Computed values

substrate-free Hf0.5Zr0.5O2 film with a thickness of 8 cation layers, cut parallel to the (101) plane of the polar Pca21 crystal, polar axis c, Hf and Zr in alternate planes, at +3% biaxial strain, bare / r²SCAN on r²SCAN+rVV10 geometries (remark: not checked against measurements; it may have no barrier to the lower form; only metastable) / electron potential energy in vacuum outside the positive polar surface minus that outside the negative one: -1.08 eV
a free-standing (111) film of 5 cation layers cut from polar orthorhombic (Pca21) HfO2, polar axis c, at -1.5% biaxial strain, with 1 × (OH⁻ added on the positive face and H⁺ added on the negative face) per 44 Å² cell / r²SCAN on r²SCAN+rVV10 geometries (remark: not checked against measurements; sensitive to the arrangement of H) / electron potential energy in vacuum outside the positive polar surface minus that outside the negative one: 0.31 eV
substrate-free ZrO2 film with a thickness of 8 cation layers, cut parallel to the (101) plane of the polar Pca21 crystal, polar axis c, with 1 × (OH⁻ added on the positive face and H⁺ added on the negative face) per 37 Å² cell / PBEsol on r²SCAN+rVV10 geometries (remark: not checked against measurements; sensitive to the arrangement of H) / electron potential energy in vacuum outside the positive polar surface minus that outside the negative one: 0.02 eV